Computed values

Within DFT (r2SCAN), K3Al2H9 in P63/mmc is found to have a mean Bader charge (K) of 0.83 e, a mean Bader charge (Al) of 2.35 e and a mean Bader charge (H) of -0.80 e. Within DFT (r2SCAN), AgPd3 in Cmmm is found to have a mean Bader charge (Pd) of -0.05 e and a mean Bader charge (Ag) of 0.16 e. Within r²SCAN+rVV10, As2Ba3Sb2Zn2 in C2/m is found to have a mean Bader charge (Ba) of 1.29 e, a mean Bader charge (Zn) of 0.37 e, a mean Bader charge (Sb) of -1.01 e and a mean Bader charge (As) of -1.30 e. KRhNp2S4 in Cmcm was studied in DFT (r2SCAN), where its mean Bader charge (K) equals 0.82 e, its mean Bader charge (Rh) equals 0.02 e, its mean Bader charge (Np) equals 1.84 e and its mean Bader charge (S) equals -1.13 e.